At the r2SCAN+rVV10 level, Sr2YGaTe5 in #36 shows a main component Vzz of the EFG tensor at Y of -0.99 ×10²¹ V/m², an EFG asymmetry parameter η at the Y site of 0.80, a main component Vzz of the EFG tensor at Ga of -3.85 ×10²¹ V/m², an EFG asymmetry parameter η at the Ga site of 0.50, a magnitude of e²qQ/h at the Ga site of 15.9 MHz and a highest ν_NQR(Ga) of 8.29 MHz.